Formula & Method & Calculated minimum direct energy gap [eV] & measured \\
\hline
chalcopyrite silver aluminum ditelluride & optB86b-vdW & 1.142 & band gap 2.27 eV (chalcopyrite, 300 K) \\